{"compound": "MnCo2In", "space_group": "Fm-3m", "method": "GGA-PBEsol", "magnetic moment [μB/atom]": 1.07}
{"compound": "MgMnRh2", "space_group": "Fm-3m", "method": "r2SCAN-L", "remark": "not the ground state", "magnetic moment [μB/atom]": 0.98}
{"compound": "BiMnF6", "space_group": "R-3", "system": "at the lattice parameters of BiRuF6", "method": "LDA", "magnetic moment [μB/atom]": 0.50}
{"compound": "Ti6Al2C", "space_group": "Fm-3m", "method": "BEEF-vdW", "magnetic moment [μB/atom]": 0.22}
{"compound": "YNi2Al3", "space_group": "P6/mmm", "method": "GGA-PBE", "magnetic moment [μB/atom]": 0.00}
{"compound": "CoNi8CuSn2", "space_group": "P3m1", "method": "GGA-PBEsol", "magnetic moment [μB/atom]": 0.26}
{"compound": "CoGaB2O6", "space_group": "R-3", "system": "spins alternating (0001) planes", "method": "SOGGA11", "magnetic moment [μB/atom]": 0.00}
{"compound": "VMnFeZn", "space_group": "F-43m", "method": "WC", "remark": "doubtful", "magnetic moment [μB/atom]": 0.48}
{"compound": "Mn3Ni", "space_group": "I4/mmm", "system": "at 2 gigapascals", "method": "rMS-RPBEl", "remark": "doubtful", "magnetic moment [μB/atom]": 0.61}
{"compound": "MnNi5Al4", "space_group": "P4/mmm", "method": "PBEsol+SOC", "magnetic moment [μB/atom]": 0.42}
{"compound": "MnCuSn", "space_group": "I4mm", "system": "at 8 gigapascals", "method": "HSE", "magnetic moment [μB/atom]": 1.29}
{"compound": "Mn4Ru2Pd2CoNi3", "space_group": "I4mm", "method": "GGA-PBEsol", "magnetic moment [μB/atom]": 1.37}
{"compound": "BaSrLaFeO6", "space_group": "F-43m", "method": "HSE", "remark": "not the ground state", "magnetic moment [μB/atom]": 0.30}
{"compound": "DyAgCu4", "space_group": "F-43m", "system": "-2% (111) biaxial strain", "method": "GGA-PBEsol", "magnetic moment [μB/atom]": 0.81, "expt.": "unstrained DyAgCu4 (AuBe5 type, F-43m): saturation moment per atom = 1.47 μB (polycrystal, 4.2 K, extrapolated to infinite field, Faraday magnetization)"}
{"compound": "Sr3HfTiMnO9", "space_group": "P3m1", "method": "r²SCAN", "magnetic moment [μB/atom]": 0.20}
{"compound": "MgFeRh4Al2", "space_group": "P4/mmm", "method": "optB88-vdW", "magnetic moment [μB/atom]": 0.54}
{"compound": "FePt2Cd", "space_group": "P4/mmm", "method": "GGA-PBEsol", "magnetic moment [μB/atom]": 0.88}
{"compound": "AgCrTe2", "space_group": "Cm", "method": "N12", "remark": "not the ground state", "magnetic moment [μB/atom]": 0.00}
{"compound": "LaTiAl2O6", "space_group": "P4/mmm", "method": "HSE", "magnetic moment [μB/atom]": 0.10}
{"compound": "CdMnSe2", "space_group": "Cm", "system": "-1.6% (001) biaxial strain", "method": "PBE0", "magnetic moment [μB/atom]": 0.00}
{"compound": "Gd2MoO6", "space_group": "I-42m", "system": "at 16 gigapascals", "method": "r²SCAN", "magnetic moment [μB/atom]": 1.56}
{"compound": "CoRuCu10", "space_group": "Cm", "system": "Imm2 order", "method": "r²SCAN", "magnetic moment [μB/atom]": 0.16}
{"compound": "PtFePdNi", "space_group": "P2/m", "method": "optB88-vdW", "magnetic moment [μB/atom]": 1.07}
{"compound": "YVO3", "space_group": "Pm-3m", "method": "GGA-PBEsol", "remark": "doubtful", "magnetic moment [μB/atom]": 0.09}
{"compound": "FeCo3Pt", "space_group": "P21/m", "system": "+0.75% biaxial strain in the (001) plane", "method": "HSE", "magnetic moment [μB/atom]": 1.91}
{"compound": "Sc4TiCd5", "space_group": "P4/mmm", "system": "+0.5% (110) biaxial strain", "method": "HISS", "magnetic moment [μB/atom]": 0.14}
{"compound": "Mn3Sn", "space_group": "Fm-3m", "system": "under uniaxial strain of -1.5% in the [001] direction", "method": "BLYP", "remark": "not the ground state", "magnetic moment [μB/atom]": 1.64}
{"compound": "Fe3As2O8", "space_group": "P-1", "system": "+1% (001) biaxial strain", "method": "r²SCAN", "magnetic moment [μB/atom]": 0.92}
{"compound": "Pt4CoRhCu8", "space_group": "P2/m", "method": "SOGGA", "magnetic moment [μB/atom]": 0.15}
{"compound": "MnNi3", "space_group": "I4/mmm", "method": "r²SCAN", "magnetic moment [μB/atom]": 1.40, "expt.": "MnNi3 (Cu3Au type, Pm-3m): saturation moment per atom = 1.1 μB (0 K, ordered)"}
{"compound": "GdPd2Si2", "space_group": "I4/mmm", "method": "PBEsol+SOC", "magnetic moment [μB/atom]": 1.40}
{"compound": "UFe2P2", "space_group": "P4/nmm", "method": "MS1", "magnetic moment [μB/atom]": 0.04}